Computed values

r2SCAN+D3(BJ) run on C22H18B2 (P2_1/c, no. 14), pressure: 8 GPa (remark: doubtful) finished: hole mass (harmonic mean over directions) = 1.996 m_e
LAK run on Pb2CdS3 (Immm, no. 71) finished: hole mass (harmonic mean over directions) = 0.351 m_e
DFT-PBEsol run on MgI2 (magnesium iodide), atomically thin sheet finished: hole mass (harmonic mean over directions) = 0.568 m_e
PBEsol+SOC run on ScAgOSe (P4/nmm, no. 129) (remark: doubtful) finished: hole mass (harmonic mean over directions) = 0.388 m_e
HSE06+D3 run on C3H9ClSi (P2_1/m, no. 11) (remark: doubtful) finished: hole mass (harmonic mean over directions) = 2.144 m_e
DFT-PBEsol run on BaTiS4 (C2/c, no. 15), +1% (100) biaxial strain (remark: doubtful) finished: hole mass (harmonic mean over directions) = 1.022 m_e
DFT (LDA) run on Zn3InAlSe6 (R3), +3% biaxial strain in the (0001) plane finished: hole mass (harmonic mean over directions) = 0.394 m_e
DFT-r2SCAN run on La2YBiO4Te2 (Amm2, no. 38) finished: hole mass (harmonic mean over directions) = 0.648 m_e